{"formula": "Hg2ZnTe2S", "sg": "Cmc21", "xc": "Boltzmann equation in r2SCAN+rVV10", "Wigner coherence term as a fraction of the total lattice thermal conductivity at 300 K (r2SCAN, Boltzmann transport) [%]": 14.86, "r2SCAN Boltzmann-transport lattice thermal conductivity anisotropy (highest/lowest direction) at 300 K": 1.09, "lowest directional κ_L at 300 K (r2SCAN, phonon BTE) [W/(m·K)]": 0.56, "mean relative phonon linewidth at 300 K (BTE, r2SCAN) [%]": 6.04, "orientation-averaged phonon thermal conductivity at 300 K from r²SCAN Boltzmann transport calculations [W/(m·K)]": 0.59}
{"formula": "monoclinic BaCuN", "sg": "C2/c, No. 15", "xc": "r2SCAN, Reuss's bound at 300 K", "B_R (300 K, r2SCAN) [GPa]": 54.7}
{"formula": "CdZn2O3", "sg": "Cc", "xc": "r2SCAN+rVV10", "ΔH_f [eV atom⁻¹]": -1.49}
{"formula": "orthorhombic Dy3GaS6", "sg": "Cmc21, No. 36", "xc": "DFT-r2SCAN", "remark": "4f moments left out", "net magnetization [μB/atom]": 0.00}
{"formula": "hexagonal Pt2GaSb", "sg": "P-6m2, No. 187", "xc": "r2SCAN+rVV10", "calculated electronic band gap [eV]": 0.00}
{"formula": "C15 ZrCo2", "sg": "Fd-3m, No. 227", "case": "(311) surface", "xc": "DFT-r2SCAN", "work function [eV]": 4.07}
{"formula": "orthorhombic K2SiN2", "sg": "Ibam, No. 72", "case": "(010) surface", "xc": "DFT-r2SCAN", "surface energy [J/m²]": 0.39}
{"formula": "Zr(SO4)2", "sg": "Pnma", "xc": "DFT-HSE06", "calculated minimum direct band gap [eV]": 5.54}
{"formula": "monoclinic Ca4Rh3", "sg": "C2/c, No. 15", "case": "(110) surface", "xc": "DFT-r2SCAN", "work function [eV]": 2.90}
{"formula": "AuSiP", "sg": "R3m", "xc": "TASK", "calculated direct–fundamental bandgap difference (TASK) [eV]": 0.30}
{"formula": "GaAl3N4", "sg": "Pmn21", "xc": "DFT-r2SCAN", "net magnetization [μB/atom]": 0.00}
{"formula": "orthorhombic K2Te3", "sg": "Pnma, No. 62", "case": "temperature: 600, bands: hse06, carriers: electrons, doping: 19", "xc": "phonons at Γ and the response to a field (r2SCAN+rVV10)", "static relative permittivity supplied to AMSET": 14.5, "ħω_po [meV]": 16}
{"formula": "monoclinic TiV3O9", "sg": "C2/m, No. 12", "xc": "r2SCAN+U", "crystal density [g/cm³]": 3.69, "formation energy with respect to competing phases [meV/atom]": 46}
{"formula": "ScZr2N3", "sg": "Immm", "xc": "DFT-r2SCAN", "spread of SC gap Δ(k) over the FS, r2SCAN [%]": 46, "r2SCAN superconducting coherence length in the clean limit [nm]": 281, "clean-limit London penetration depth [nm]": 35, "electron–phonon coupling constant times mean square phonon energy in r2SCAN [meV²]": 995, "ω_log (r2SCAN) [meV]": 36.7}
{"formula": "olivine-type CaYGaO4", "sg": "Pnma, No. 62", "xc": "DD-RSH-CAM with spin-orbit coupling", "calculated DD-RSH-CAM minimum direct gap minus fundamental gap [eV]": 0.00}
{"formula": "L21 MgNi2Sn", "xc": "r2SCAN, from the optical spectrum", "plasma frequency of the conduction electrons [eV]": 6.54}
{"formula": "orthorhombic K2LiGaAs2", "sg": "Cmce, No. 64", "xc": "HSE06 with spin-orbit coupling", "HSE06 direct–fundamental gap difference including SOC [eV]": 0.03, "decrease in the HSE06 bandgap on including SOC [eV]": 0.06}
{"formula": "monoclinic ErBiCl6", "sg": "C2, No. 5", "xc": "r2SCAN+rVV10", "crystal density [g/cm³]": 4.08, "formation energy with respect to competing phases [meV/atom]": 18}
{"formula": "orthorhombic KAs", "sg": "P212121, No. 19", "xc": "an independent-particle absorption spectrum (r2SCAN, shifted to HSE06's gap)", "static birefringence Δn (IPA)": 0.518, "spread in the absorption edge across light polarizations [eV]": 0.44, "n(0) (IPA)": 2.61, "high-frequency dielectric constant ε_∞ in the independent-particle approximation": 6.81, "calculated blueshift of the optical absorption onset from the electronic band gap [eV]": 0.02}
{"formula": "LuPdGa2", "sg": "Cmcm", "xc": "DFT-r2SCAN", "shear elastic modulus [GPa]": 57, "Young modulus [GPa]": 147}
{"formula": "monoclinic Cu2ZnSiSe2S2", "sg": "C2, No. 5", "xc": "DFT-r2SCAN", "compression modulus [GPa]": 79}
{"formula": "monoclinic BiScO4", "sg": "P2/c, No. 13", "case": "temperature: 300", "xc": "Boltzmann equation in the hybrid HSE06", "mean phonon thermal conductivity at 300 K from Boltzmann transport with the HSE06 hybrid functional [W/(m·K)]": 11.73, "lattice thermal conductivity along the least conductive direction at 300 K (BTE, HSE06) [W/(m·K)]": 10.40, "ratio of maximum to minimum directional lattice thermal conductivity at 300 K from the Boltzmann transport equation with HSE06": 1.24, "mode-averaged relative phonon linewidth ⟨Γ/ω⟩ (HSE06 + BTE, 300 K) [%]": 1.28, "wave-like tunneling fraction of κ_L at 300 K from the Boltzmann transport equation with HSE06 [%]": 2.46}
{"formula": "monoclinic Co5Pt", "sg": "C2/m, No. 12", "xc": "DFT-r2SCAN", "net magnetization [μB/atom]": 1.66}
{"formula": "monoclinic SrMn(SeO3)2", "sg": "P21/c, No. 14", "xc": "r2SCAN+U with the gap of HSE06, with independent particles", "248 nm k value of the film": 0.07, "optical constant n of the film at a wavelength of 248 nm": 2.09}